Simulation summary

HISS predicts that oxygen vacancy (V_O) close to the interface between amorphous HfO<sub>2</sub> and amorphous Al<sub>2</sub>O<sub>3</sub> (1.9 Å into the amorphous HfO2 from interface 1) (remark: one site in one model; the defect moves or rebonds away from this site; a lower structure may be missing; the same calculation in HSE06 missed its lab check) has a trap energy E<sub>T</sub> − E<sub>V</sub> for the +2/-2 transition, with respect to the a-HfO<sub>2</sub> valence band of 5.26 eV.

HISS predicts that a B–Mg defect pair (B<sub>Si</sub>–Mg<sub>Si</sub>) in 4H-SiC (on the quasi-cubic site of Si and the quasi-cubic site of Si, net spin 2 μB at charge -1 and 1 μB at charge -2) (remark: the spin is unsure; such values missed their lab check) has a vertical transition energy for radiative electron capture, initial charge state -1 of 1.90 eV, a vertical photoionisation energy for electron release from charge state -2 of 2.81 eV, an E<sub>em</sub>^vert (h⁺ capture, initial q = -2) of 0.88 eV and a vertical optical ionization energy, hole to the valence band, initial charge state -1 of 1.78 eV.

r²SCAN+rVV10 predicts that the reaction Zr* + F* + H2(g) → ZrH* + HF(g) at a top Zr atom (originally bonded to 6 F) on ZrF<sub>4</sub> in the amorphous phase (1.39 nm² cell) (remark: not checked against measurements; one site of one small amorphous model) has a reaction energy of ligand uptake of 2.08 eV.

rev-vdW-DF2 gives the Ru(acac)2(CO)<sub>2</sub>* → Ru(CH<sub>3</sub>C(O)CHC(CH<sub>2</sub>)O)(acac)(CO)<sub>2</sub>* + H* step on ruthenium (0001) bearing 5.0 adsorbed O atoms per nm² (1.59 nm² cell, acac: acetylacetonate) (remark: this method missed its lab check on clean surfaces' barriers; any barrier to entering the layer is left out) an E<sub>a</sub>,app (from the gas-phase reactant) of -2.49 eV.

HSE06 hybrid DFT gives a substitutional Cu impurity in Ge (at the measured lattice, charge -2, spin 1/2, about Cs symmetry, nucleus: Ge with 1 Cu at 2.35 Å and 3 Ge at 2.44 to 2.46 Å, with the most spin) (remark: probably depends on the cell's size; sensitive to the k-mesh; the isotropic part lacks core polarization) a smallest-magnitude principal value of the ⁷³Ge hyperfine tensor of -80.9 MHz, a ⁷³Ge A-tensor principal component (second largest in magnitude) of -81.6 MHz and a principal component of A(⁷³Ge) with the largest absolute value of -111 MHz.

r2SCAN meta-GGA gives polar orthorhombic (Pca21) Hf0.5Zr0.5O2 with Ba on 3.12% of the cation sites and compensating vacancies on 1.56% of the O sites ((001) film at 0% biaxial strain, one quasi-random Zr16Hf15BaO63 cell, uniform polarization reversal through the tetragonal structure) (remark: not checked against measurements; the tetragonal structure is no minimum here, so the path may pass by others) a ferroelectric switching energy barrier of 65.8 meV per formula unit, an energy offset of the reversed-polarization state from the starting state, without dopant migration of 47.9 meV per formula unit and a spontaneous polarization P<sub>s</sub> (half the switched charge along c) of 45.4 μC cm⁻².

optB86b-vdW on r²SCAN geometries predicts that vacancy-mediated migration of Au in NbN (P-6m2) (on Nb's site, paired with a vacancy of Nb) (remark: not checked against measurements) has an impurity–vacancy binding energy (positive if attractive) of 0.35 eV.

PBEsol on HSE06 geometries predicts that a Cd–P defect pair (Cd<sub>Ga</sub>–P<sub>N</sub>) in GaN (charge 0, spin 1/2, about Cs symmetry, nucleus: Cd with 3 N at 2.12 to 2.13 Å and 1 P at 2.42 Å, part of the defect, 2.42 Å from the atom with the most spin) (remark: the isotropic part lacks core polarization) has a Fermi contact coupling constant of ¹¹¹Cd of 138 MHz and an axial part (A∥ − a<sub>iso</sub>)/2 of the cadmium-111 hyperfine interaction of -68.3 MHz.

r²SCAN+rVV10 gives the band of the antisymmetric C-H stretch of CH2 bonded to C and Ir (one mode per cell) at the reacting site after the step ZnEt* → Zn* + Et* (earlier: ZnEt2 dissociates at its bond to Et) on pristine Ir(111) (1.0 nm² cell) (remark: such values missed their lab check in r2SCAN+rVV10; noisy force constants; the product may have lower forms) a harm. freq. of 3053 1/cm, a band position with Morse anharmonic correction of 2916 1/cm and a vibrational wavenumber in the harmonic approximation with hydrogen exchanged for deuterium of 2263 1/cm.

r²SCAN with semicore states gives an In atom (bonded to 5 O at 2.10 to 2.30 Å) in non-crystalline In-Zn oxide of metal composition In:Zn = 1:1 (defect-free, quenched sample 7) (remark: such values missed their lab check, which had only other elements; a learned potential made the glass; the sign means little, as η is near 1) a nuclear quadrupole interaction constant C_Q(¹¹⁵In) of 209 MHz.

B2GP-PLYP-D3(BJ)//ωB97X-D3(BJ) predicts that gaseous Zr(vinyl)(NMe2)3 (name: tris(dimethylamido)(vinyl)zirconium) (remark: not checked against measurements; the ion is at best metastable) has an adiabatic electron affinity of -0.23 eV and a VDE of the anion of 0.28 eV.

r²SCAN+rVV10 on rescaled r²SCAN geometries gives He<sub>i</sub> migration in Pd<sub>2</sub>Si (P-62m) (remark: not checked against measurements) a diffusion barrier in the (001) plane without zero-point correction of 1.70 eV and a diffusion barrier in the (001) plane with r2SCAN zero-point correction of 1.70 eV.

r2SCAN meta-GGA predicts that Si diffusion along the Σ3 (110) twist grain boundary in bcc Mo (remark: this method missed its lab check) has a vacancy-mediated migration barrier of substitutional Si on Mo sites along [1-12], as an Si–vacancy pair of 1.39 eV, a vacancy-mediated migration barrier of substitutional Si on Mo sites along [1-1-1], as an Si–vacancy pair of 1.39 eV, an activation energy for migration of the Si interstitial or interstitialcy along [1-12] of 1.27 eV and an activation energy for migration of the Si interstitial or interstitialcy along [1-1-1] of 1.74 eV.

r2SCAN meta-GGA gives Zn replacing Al near the interface of an amorphous Al<sub>2</sub>O<sub>3</sub> layer on amorphous In<sub>3</sub>GaZn<sub>2</sub>O<sub>8</sub> (0.3 Å into the amorphous Al2O3 from interface 1, at a site bonded to 4 O) (remark: one site in one model; shallow levels aren't counted) a stable charge state at the a-In<sub>3</sub>GaZn<sub>2</sub>O<sub>8</sub> VBM of 0.00 e and a charge state of lowest formation energy at the conduction band minimum of amorphous In<sub>3</sub>GaZn<sub>2</sub>O<sub>8</sub> of -1 e.

TASK predicts that near-interfacial H_i defect in an a-Al<sub>2</sub>O<sub>3</sub>/a-SiO<sub>2</sub> stack (4.7 Å into the amorphous SiO2 from interface 1, bonded to 1 O at charge +1, bonded to 1 Si at charge -1) (remark: one site in one model; includes a wider rearrangement of the stack; not converged with the cell's size; the same calculation in HSE06 missed its lab check) has a trap energy E<sub>T</sub> − E<sub>V</sub> for the +1/-1 transition, with respect to the a-Al<sub>2</sub>O<sub>3</sub> valence band of 3.55 eV.

r2SCAN meta-GGA gives ZrN (Fm-3m) (in compression along [100], other stresses relaxed) (remark: past the first instability in r2SCAN) an ε<sub>trans</sub> (⊥ load, ⊥ [010]) at ε<sub>axial</sub> = −14% of 3.2 %, an ε<sub>trans</sub> (⊥ load, ⊥ [010]) at ε<sub>axial</sub> = −16% of 3.9 %, an ε<sub>trans</sub> (⊥ load, ⊥ [010]) at ε<sub>axial</sub> = −18% of 4.8 %, an ε<sub>trans</sub> (⊥ load, ⊥ [010]) at ε<sub>axial</sub> = −20% of 5.8 %, an ε<sub>trans</sub> (⊥ load, ⊥ [010]) at ε<sub>axial</sub> = −22% of 7.2 % and an ε<sub>trans</sub> (⊥ load, ⊥ [010]) at ε<sub>axial</sub> = −23% of 9.0 %.

r²SCAN+rVV10 on rev-vdW-DF2 geometries gives an ordered monolayer of the phosphonic acid C4H11O3P (R-PO(OH)2 → RPO3* + H2, R = butyl) on clean rhodium (111) surface (remark: this kind of calculation missed its lab check) a grafting density σ with minimum energy per molecule (σ = 3.22, 4.02 or 4.6) of 3.22 molecules/nm².

PBEsol on HSE06 geometries predicts that a Zn–Co defect pair (Zn<sub>Si</sub>–Co<sub>i</sub>) in Si (charge 0, spin 1/2, about Cs symmetry, nucleus: Si with 3 Si at 2.33 to 2.37 Å, 1 Zn at 2.44 Å and 1 Co at 2.64 Å, 2.64 Å from the atom with the most spin, mean of 2 alike) (remark: the ground state is unsure; may be spin-contaminated; the isotropic part lacks core polarization) has an A<sub>iso</sub>(²⁹Si) of -45.3 MHz and an axial spin-dipolar term b of the ²⁹Si A-tensor (A∥ = a<sub>iso</sub> + 2b) of -6.91 MHz.

r2SCAN meta-GGA predicts that an ordered alloy with La on 1 of 16 Cu sites in Cu (Fm-3m) (neutral Cu15La cell of symmetry Im-3m, in tension along [110], other stresses relaxed) has a transverse strain ε<sub>⊥</sub> orthogonal to [001] and the load under an applied tensile strain of 6.2% of 1.6 % and a transverse strain ε<sub>⊥</sub> orthogonal to [001] and the load under an applied tensile strain of 7.5% of 2.1 %.

ωB97M-V/SMD//B3LYP-D4 predicts that the second transition state in the aqueous cleavage of the Si-O bond of SiF3-OHf(OH)3 (a cluster model of a silicate of Hf) by OH⁻ (3 further explicit waters, etchant at 1 mol/L, associative path; at this point: 2 H transfers) has a Wiberg bond index (WBI) for the Si-O bond to the departing group of 0.69, an intrinsic atomic orbital partial charge on the central silicon atom of 1.98 e and a leaving-oxygen IAO charge of -0.94 e.

transition-state theory on RPBE with r²SCAN+rVV10's prefactor predicts that a single Mo adatom on Al(111) with Pd in a quarter of its top layer (remark: not checked against measurements; the adatom is partly embedded, or the surface buckles under it; functionals disagree on its spin; the added element's arrangement is assumed; the prefactor is assumed, and may be tenfold off; only a scale, as the barrier is under 3 kT) has a per-path rate constant for adatom exchange with a surface atom at 25 °C of 5.2e+11 s⁻¹, a per-path rate constant for adatom exchange with a surface atom at 100 °C of 8.2e+11 s⁻¹, a per-path rate constant for adatom exchange with a surface atom at 250 °C of 1.4e+12 s⁻¹ and a per-path rate constant for adatom exchange with a surface atom at 400 °C of 1.9e+12 s⁻¹.

a mean-field microkinetic model on r²SCAN+rVV10//rev-vdW-DF2 (worse than guessing on published processes) gives the three-pulse thermal ALD process for Ti<sub>5</sub>Si<sub>3</sub> with TiF<sub>4</sub> first, SiH<sub>4</sub> second and H<sub>2</sub> third on Si- and Ti-co-terminated Ti<sub>5</sub>Si<sub>3</sub>(0001) (doses: 10 Pa for 2 s then 100 Pa for 10 s then 100 Pa for 10 s, with 5 s purges) (remark: this model missed its lab check; some by-products' volatility is assumed; no growth of Ti5Si3, with solid TiH2 favoured; that may be false, as this functional puts deposition too far uphill) a net Si deposition per ALD cycle at 100 °C of 0.00 atoms/nm² and a net Ti deposition per ALD cycle at 100 °C of 0.00 atoms/nm².

r²SCAN ΔSCF on r²SCAN+rVV10 geometries predicts that a surface Zn atom (bonded to O and 2 F, and to Cl of the adsorbate; 1.3 Å below the adsorbate-free surface's top heavy atom) beside reacted SiCl4 (split into Cl3Si (on O) and Cl (on Zn)) on fluorinated w-ZnO(10-10), 11.9 F nm⁻² (coverage 0.75 per nm²) (remark: its lab check passed, but had no case like this; the surface is metastable, as it has a lower form; its calibration, in a metal, may not carry over; other products may be lower) has a Zn 2p3/2 core ionization energy (relative to the vacuum level of the surface with no adsorbate, calibrated using one experimental peak) of 1028.68 eV.

r²SCAN ΔSCF gives a Ga atom (neighbours O at 1.87, 1.93, 2.00, 2.00 and 2.02 Å; nearest metal Ga at 2.77 Å; 2.17 Å from the defect) at an O vacancy (charge +2; the missing O was bonded to 1 In and 2 Ga; nearest metals In at 1.8 Å, Ga at 2.2 Å, Ga at 2.5 Å, In at 3.2 Å and Ga at 3.5 Å) in amorphous multicomponent oxide with In, Ga and Zn cations in a mole ratio of 1:4:1 (remark: not checked against measurements; a learned potential made the glass; includes a lasting rearrangement of the glass; without the cell's charged background, about 0.2 eV higher per unit of positive charge) a gallium 2p core-level binding energy minus its mean value in the film without defects of 0.29 eV.

TASK predicts that an N vacancy complexed with added hydrogen near the interface of a Si<sub>3</sub>N<sub>4</sub> film with its Si(001) substrate (3.7 Å into the amorphous Si3N4 from interface 1) (remark: one site in one model; one charge is only metastable; the glass itself may hold the carrier; the passivant doesn't stay bonded at the defect; its depth differs with its charge; the same calculation in HSE06 missed its lab check) has an E(+2/0) − E<sub>V</sub>, with E<sub>V</sub> of Si of -0.47 eV and an E(+1/0) − E<sub>V</sub>, with E<sub>V</sub> of Si of -0.92 eV.

DD-PBE0 on HSE06 geometries gives a S–vacancy defect pair (S<sub>N</sub>–V<sub>N</sub>) in AlN (charge -1, spin 1/2, about C1 symmetry, nucleus: Al with 4 N at 1.86 to 1.90 Å, 6.07 Å from the atom with the most spin) (remark: the isotropic part lacks core polarization) a ²⁷Al isotropic hyperfine coupling constant of 24.0 MHz and a b(²⁷Al) = (A<sub>∥</sub> − A<sub>iso</sub>)/2 of 1.59 MHz.

HSE06-D3(BJ)//r²SCAN+rVV10 predicts that the reaction Al-O-H* + TiCl4 → Al-O-TiCl3* + HCl (next cycle's ligand exchange; following O-H* + AlMe3 → O-AlMe2* + CH4 and then O-AlMe2* + H2O → O-AlMe(OH)* + CH4 and then O-AlMe(OH)* + H2O → O-Al(OH)2* + CH4; the grafted Al is bonded to one O and one OH of the surface) on α-cristobalite SiO<sub>2</sub>(101) with a single-silanol surface concentration of 4.9 × 10¹⁴ cm⁻² (1.63 nm² cell) (remark: the starting surface has a lower form) has a slab LUMO energy relative to vacuum after the reaction step (any gaseous product removed) of -3.78 eV.

binary-encounter-Bethe (BEB) theory on Hartree-Fock orbitals with an ωB97M-V threshold predicts that gaseous CHI (name: iodomethylene) (remark: this method missed its lab check; a ground state's spin is unsure) has a maximum of the total ionization cross section σ<sub>ion</sub>(E) for electron collisions of 7.56 Å².

CCSD(T)//ωB97X-D3(BJ) predicts that the gas-phase dissociative electron attachment e⁻ + BBr3(thf) → BBr2(thf)⁻ (as loosely held pieces) + Br (thf: tetrahydrofuran) (remark: not checked against measurements) has a thermochemical reaction threshold ΔE(0 K) of 3.02 eV.

r2SCAN meta-GGA gives an O–Ta defect pair (O<sub>S</sub>–Ta<sub>Mo</sub>) in 2H-MoS<sub>2</sub> (2H polytype, at the measured lattice, charge -1) a mean Bader charge per atom for 2 S atoms lying 4.0 Å from the defect center of -0.65 e and a mean Bader charge per atom for 2 Mo atoms lying 4.1 Å from the defect center of 1.23 e.

r²SCAN+rVV10 gives a shorted capacitor of tetragonal (P4mm) BaTiO3 (001) between TiN(001) electrodes (17 cation planes thick, ending in BaO, rock-salt TiN strained to fit the film, abrupt single-domain model) (remark: this method missed its lab check; the electrode is strained by up to 6.1%; carriers spilled into the film in r2SCAN+rVV10, so barriers and fields reflect a pinned band edge, not the interface; electrons in the film probably pin an interface's barrier; includes any change in the interface's bonding) a change in electron Schottky barrier height on polarization reversal (P away from minus toward the electrode) of -0.47 eV.

a mean-field microkinetic model on r²SCAN+rVV10//rev-vdW-DF2 (worse than guessing on published processes) predicts that thermal ALD of MoSi<sub>2</sub> from MoBr<sub>4</sub> followed by SiH<sub>4</sub> and then H<sub>2</sub> on the Si-terminated h-MoSi<sub>2</sub>(10-11) surface (doses: 10 Pa for 2 s then 100 Pa for 10 s then 100 Pa for 10 s, with 5 s purges) (remark: this model missed its lab check; growth from the precursor alone may be false; some by-products' volatility is assumed; saturation is unsure, as dense layers rebuild the surface; self-limited growth; the amount may depend on the film's assumed reach) has a net Mo deposition per ALD cycle at 300 °C of 4.4 atoms/nm² and a net Si deposition per ALD cycle at 300 °C of 8.8 atoms/nm².